DFT results

α-cristobalite SiO2(101) with a single-silanol density of 4.9 nm⁻², reaction O-Y(C5H5)2* + H2O → O-Y(C5H5)(OH)* + CpH (co-reactant's ligand exchange; following O-H* + YCp3 → O-Y(C5H5)2* + CpH; the grafted Y is bonded to one O and one OH of the surface), 1.63 nm² cell by HSE06-D3(BJ)//r2SCAN+rVV10 → lowest unoccupied level of the slab (after the step, with any gaseous product gone, relative to vacuum) -1.69 eV